Formula; Case; Method; Remark; Result
baddeleyite-type HfO2; complex formed by a Mg substitutional on Hf and an Y substitutional on Hf, charge 0, spin 1/2, about C1 symmetry, nucleus: Mg with 6 O at 1.98 to 2.30 Å, part of the defect, 2.3 Å from the atom with the most spin; PBEsol on HSE06 geometries; -; net spin on the atom (in its Voronoi cell) 0.003 electrons
bare molybdenum (110) substrate; band of the C-H stretch of CH3 bonded to C (one mode per cell) at the reacting site after the step Pt(MeCp)Me3 → Pt(MeCp)Me2* + Me*, 1.1 nm² cell; rev-vdW-DF2; "other bonds also changed, which the equation doesn't show; the product may have lower forms"; mean length of the stretching bonds 1.105 Å
hydroxylated α-Al2O3(0001), with 15.3 bridging OH per nm²; reaction O-H* + SnMe(NMe2)3 → O-SnMe(NMe2)2* + HNMe2 (first ligand exchange), 1.37 nm² cell; r2SCAN+rVV10; other bonds change too; length of the new Sn-O bond in the product 1.95 Å
SiH3CH3* → SiH2CH3* + H* over Si-terminated CoSi2(111) in the presence of 6.3 CH2CHCH2 per nm²; 1.12 nm² cell; harmonic transition-state theory on optB88-vdW//rev-vdW-DF2; "the same calculation in rev-vdW-DF2 missed its lab check on clean surfaces' barriers; the surface itself rearranges; the layer rearranges into a higher form than its reference, and a lower one may exist; the search may have missed a lower arrangement of the layer; no saddle was found on the path"; log10 of the backward rate constant in s⁻¹ (300 °C, per site at unit coverages) 0.7
Ru(0001), with a full layer of H in fcc hollows; "C atom (in a molecule with no bond to the surface; bonded to 2 H, C and S) of intact adsorbed HexSH, coverage 0.99 per nm²"; r2SCAN on r2SCAN+rVV10 geometries; -; "Bader charge of C (ground state) -0.05 e; Bader charge of C (with the core hole, counting its charge) -1.06 e; adsorbate's gain of Bader electrons with the core hole (which overstates the charge transfer) 0.29"
β-Si3N4(0001) with 6.0 NH2 and 6.0 NH per nm², after adding 0.7 HF per nm²; recoil ejection of SiF(NH2) from the surface, kick along the outward normal to the group SiF(NH2) as a whole, which has 2 Si-N bonds to the surface and whose Si lies 1.57 Å below the highest atom, 1.50 nm² cell at 0 K; r²SCAN; -; mean Bader charge of the N bonded to it (before the kick) -2.00 e
(001) BaTiO3/CaTiO3 perovskite SL; 1 and 1 cation planes in turn, stress-free, space group Aem2, pseudocubic axes a ≤ b; LDA; "not checked against measurements; the cell is polar, so this may be a frozen ferroelectric's response"; ionic polarization from formal charges 35.2 μC/cm²
MgO; Mn substitutional on Mg, charge +1, spin 2, about D4h symmetry, nucleus: Mg with 6 O at 2.07 to 2.12 Å, 2.99 Å from the atom with the most spin, mean of 4 alike; PBEsol on HSE06 geometries; the isotropic part lacks core polarization; "isotropic ²⁵Mg hyperfine coupling a -0.47 MHz; axial ²⁵Mg hyperfine coupling b (A∥ = a + 2b) -0.18 MHz"
H-terminated Si(111) (one H per surface Si atom); etch step (*Si)3SiBr + HCl(g) → (*Si)2SiBrCl + *SiH (HCl breaking the Si-Si back bond), 1.15 nm² cell; transition-state theory on r2SCAN+rVV10; "this method missed its lab check on barriers; a higher saddle may lie on the way; a lower path may exist; other bonds change too"; "log10 of the rate of crossing the barrier in s⁻¹ (from the gas at 1 Torr, per free site, 25 °C) -29.6; log10 of the rate of crossing the barrier in s⁻¹ (from the gas at 1 Torr, per free site, 250 °C) -15.7; log10 of the rate of crossing the barrier in s⁻¹ (from the gas at 1 Torr, per free site, 600 °C) -8.2; log10 of the rate constant of crossing the barrier in s⁻¹ (from the adsorbed state, 25 °C) -23.3; log10 of the rate constant of crossing the barrier in s⁻¹ (from the adsorbed state, 250 °C) -8.4"
single Pt adatom at a close-packed step of Ni(100); -; transition-state theory on RPBE; "the same calculation in r2SCAN+rVV10 missed its lab check on barriers; the search for paths was incomplete; a saddle lies slightly off the traced path; the prefactor is assumed, and may be tenfold off"; "rate per path of descending the step by exchange (25 °C) 0.0080 s⁻¹; rate per path of descending the step by exchange (100 °C) 6.4 s⁻¹; rate per path of descending the step by exchange (250 °C) 13000 s⁻¹; rate per path of descending the step by exchange (400 °C) 900000 s⁻¹"
an O vacancy near the interface of amorphous HfO2 on amorphous SiO2 (model 2); 0.6 Å into the amorphous SiO2 from interface 1, total charge 0, reaction: the O vacancy + H2 → 2 H on its cations; r2SCAN+rVV10; "one path at one site in one model; the bonds that change differ from those named; not checked against measurements"; "forward barrier 2.20 eV; reverse barrier 2.57 eV; reaction energy (final less initial state) -0.37 eV"
C replacing Si near the interface between nitrided SiO2 and the 4H-SiC(11-20) substrate; 0.9 Å into the 4H-SiC from interface 1, at a site bonded to 1 C + 2 N + 1 O; r²SCAN; "one site in one model; one charge is only metastable; the same calculation in HSE06 missed its lab check"; "transition level above valence band of 4H-SiC (+1/0) -0.21 eV; transition level above valence band of 4H-SiC (0/-1) 2.84 eV; transition level above valence band of 4H-SiC (-1/-2) 3.37 eV"